Simulation summary

bare Ru(0001), band of the symmetric stretch of H bonded to Ru and Si (mixed with the antisymmetric stretch of H bonded to Ru and Si; 2 modes per cell) at the reacting site before the step SiH2Cl* → SiH2* + Cl* (earlier: SiH2Cl2 dissociates at its bond to Cl), 1.0 nm² cell by r²SCAN+rVV10 (remark: such values missed their lab check in r2SCAN+rVV10; two H had left the Si atom beforehand, which the equation doesn't show) → lowest harmonic frequency in the band 1838 cm^-1, position of the band's highest-lying mode in the harmonic approximation 1843 cm^-1
all-amorphous HfO2-on-InGaZnO4 stack, O atom (bonded to 3 Hf at 2.00 to 2.21 Å; 1.8 Å from the defect's centre; 1.8 Å into the amorphous HfO2 from the interface) at an O vacancy (charge +2; 1.8 Å into the amorphous HfO2 from the interface) in a stack by HSE06 ΔSCF (remark: atoms' shifts narrowly missed their lab check; one small model of the interface) → ΔBE (O 1s, same atom, with defect minus without) 1.05 eV
Ge(110), with one H on each top Ge atom, etch step (*Ge)(*GeH)GeCl2 → the surface without it + GeCl2(g) (GeCl2 leaving; once the site has reacted with 1 HCl), 1.36 nm² cell by transition-state theory on r²SCAN+rVV10 (remark: this method missed its lab check on barriers) → log10(k/s⁻¹) for barrier crossing at 25 °C -4.9, log10(k/s⁻¹) for barrier crossing at 250 °C 3.3, log10(k/s⁻¹) for barrier crossing at 600 °C 7.7
a 5-atom Mn cluster on α-cristobalite SiO2(101) with 2.4 OSiMe3 and 2.4 OH per nm², lowest form found, unreacted with the surface by r²SCAN+rVV10 (remark: this method missed its lab check; may include a change of the surface itself; an atom lies within the surface; rests on an intact structure that is metastable against reacting with the surface) → average binding energy per atom of the supported cluster, free-atom reference (positive = bound) 1.39 eV, dissociation energy into adsorbed 3-atom and 2-atom clusters 2.75 eV
monoclinic HfO2(-111) hydroxylated to 2.3 terminal OH/nm² and 2.3 bridging OH/nm², reaction O-H* + SiBr4 → O-SiBr3* + HBr (first ligand exchange), computational cell spanning 1.31 nm^2 by rev-vdW-DF2//r²SCAN+rVV10 (remark: r2SCAN+rVV10 missed its lab check on barriers; a higher saddle may lie on the way; a lower path may exist) → forward barrier from the adsorbed state 1.21 eV, energy of the transition state with respect to the infinitely separated reactants -0.14 eV, reverse activation barrier Ea,r with respect to the adsorbed products 0.57 eV, effective barrier with desorption included (largest climb from any state to a later one along the reaction path) 1.21 eV
3C-carborundum (No. 216), Fe at the Si position (Fe_Si), total magnetic moment 2 μB for q = +2 and 1 μB for q = +1 by DD-r²SCAN (remark: the spin is unsure; such values missed their lab check) → lattice relaxation energy in charge state +2, starting from the relaxed structure of charge state +1 0.17 eV, HR factor, q = +2, starting at the q = +1 geometry 2.2, effective mode energy in charge state +2, one-dimensional +2/+1 configuration coordinate 60 meV, lattice relaxation energy in charge state +1, starting from the relaxed structure of charge state +2 0.18 eV, HR factor, q = +1, starting at the q = +2 geometry 2.3, effective mode energy in charge state +1, one-dimensional +2/+1 configuration coordinate 62 meV
entrance-channel complex of the gas-phase Nb(CH3)3Cl2 + SiH3N(CH3)2 → Nb(N(CH3)2)(CH3)2Cl2 + SiH3CH3 exchange reaction, singlet state by r²SCAN-D4//ωB97X-D3(BJ) (remark: not checked against measurements) → enthalpy minus the summed enthalpies of the isolated reactants, all at 298 K 1.6 kJ/mol
InGaZnO4:Se (R3m, 11.1% substitution on the Ga site, [Se] = 1.4×10²¹ cm⁻³), crystal with separate Ga and Zn layers, neutral dopants in a periodic supercell, undoped r2SCAN lattice parameters, Cs site symmetry, without SOC by DFT (r2SCAN) (remark: not checked against measurements; another form is close in energy, and other methods may prefer it) → calculated mean energy of the second-lowest minority-spin in-gap impurity band relative to the VBM 2.04 eV, calculated E_min − E_VBM of the second-lowest minority-spin in-gap impurity band 1.98 eV, calculated E_top − E_VBM of the second-lowest minority-spin impurity band in the gap 2.07 eV, filling of the second-lowest minority-spin dopant-induced band in the gap 0.0 %, selenium fraction of the 2nd-lowest minority-spin impurity band in the gap 50 %, share of the second-lowest minority-spin intragap impurity band carried by the host atoms adjacent to the Se dopant 31 %
reaction Mo((CH3)3CN)2(N(CH3)2)2* → Mo((CH3)3CN)(N(CH3)2)2* + (CH3)3CN* on Si-terminated tetragonal MoSi2(112) precovered with 4.8 CH3 per nm², periodic surface cell of 1.65 square nanometres by harmonic transition-state theory on RPBE//rev-vdW-DF2 (remark: the surface itself rearranges; the layer rearranges into a higher form than its reference, and a lower one may exist; getting through the layer probably has a higher barrier; no saddle, and the path may rise further; may be too fast, as any rise to the separated fragments isn't counted) → common logarithm of the reaction probability per surface collision from the gas phase at 300 °C, layer blocking not included -88.6
the reaction SiN(CH3)2* + H* → HN(CH3)2* + Si* on Si-terminated ZrSi2(021) (axes c < a < b) by harmonic transition-state theory on RPBE//rev-vdW-DF2 (remark: the saddle is only one stage's, and another may be higher; DFT didn't follow the whole path) → log10 of the forward reaction rate per site in s⁻¹ at unit coverages and 200 °C -8.4, log10 of the forward reaction rate per site in s⁻¹ at unit coverages and 300 °C -4.9, log10 of the forward reaction rate per site in s⁻¹ at unit coverages and 400 °C -2.3, common logarithm of the rate constant of the back reaction in s⁻¹ per site, at 300 °C and unit coverages 4.0
insertion channel of the gas-phase SiHCl + HfF4 reaction leading to Hf(SiHClF)F3 by ωB97X-D3(BJ) (remark: an atom bridges the metal and another atom in the product) → interatomic distance of the former Hf–F bond in the product 3.78 Å, residual Hf···F Mayer bond order in the product after cleavage of that bond 0.00, distance between the newly bonded Hf and Si atoms in the product 2.68 Å, MBO(Hf–Si) for the new bond in the product 0.79, distance between the newly bonded Si and F atoms in the product 1.60 Å, MBO(Si–F) for the new bond in the product 1.12
reaction Al(CH3CH(CH2)CH3)2(Cp)* → Al(CH3CH(CH2)CH3)(Cp)* + CH3CH(CH2)CH3* on Al/Cu-terminated θ-CuAl2(101) by harmonic transition-state theory on optB88-vdW//rev-vdW-DF2 (remark: the same calculation in rev-vdW-DF2 missed its lab check on barriers) → log₁₀ of the forward rate constant kf (s⁻¹) at 200 °C 7.5, log₁₀ of the forward rate constant kf (s⁻¹) at 300 °C 8.3, log₁₀ of the forward rate constant kf (s⁻¹) at 400 °C 8.9, common logarithm of the rate constant of the back reaction in s⁻¹ per site, at 300 °C and unit coverages 7.0, log10 of the probability of reaction per surface impingement from the gas at 300 °C 0.0
cubic hafnium(III) nitride (No. 225), C trapped at a vacancy of Hf, 1 N around C, host N atoms off their lattice positions, vacancy creation counted, CH4 precursor with H2 by-product, pure Hf reference by r²SCAN+rVV10 on rescaled r²SCAN geometries (remark: not checked against measurements) → dissolution energy neglecting zero-point vibrations 6.11 eV, solution energy including r2SCAN zero-point energy 5.60 eV
I/Rh(111) with 8.0 I atoms nm⁻² adsorbed on the originally clean surface, reaction HI(g) → I(surface) + 1/2 H2(g), in-plane supercell area: 0.75 nm2 by r²SCAN+rVV10 (remark: this method missed its lab check; r2SCAN+rVV10's magnetism here may be an artefact) → mean ΔE_rxn from zero up to this coverage -1.59 eV
AlH(CH3)2(ad) → Al(CH3)2(ad) + H(ad) on Al/Co-terminated CoAl(110) precovered with CH2CHCH2 at 3.3 × 10¹⁴ cm⁻², periodic surface cell of 0.91 square nanometres by harmonic transition-state theory on r²SCAN+rVV10//rev-vdW-DF2 (remark: the same calculation in rev-vdW-DF2 missed its lab check on clean surfaces' barriers; the slab's lower magnetic state isn't used) → log₁₀ of the forward rate constant kf (s⁻¹) at 200 °C 10.5, log₁₀ of the forward rate constant kf (s⁻¹) at 300 °C 10.9, log₁₀ of the forward rate constant kf (s⁻¹) at 400 °C 11.2, common logarithm of the rate constant of the back reaction in s⁻¹ per site, at 300 °C and unit coverages 8.7, common logarithm of the reaction probability per surface collision from the gas phase at 300 °C, layer blocking not included 0.0
zinc monoselenide, vacancy on the Zn sublattice (V_Zn), spin-polarized, total moment 0 μB at charge state 0 and 1 μB at charge state -1, not the lowest-energy structure but a metastable one at charge state -1 by DFT (r2SCAN) (remark: the spin is unsure; one vibration describes it poorly; one charge would lose its carrier to a band; from an extrapolated curve; such barriers missed their lab check, and real ones can be far lower) → Marcus electron-capture barrier, q = 0 0.01 eV, classical hole trapping barrier from configuration-coordinate potential energy curves, defect charge -1 before capture 0.65 eV, ΔEb for h⁺ capture (Marcus), initial charge state -1 0.45 eV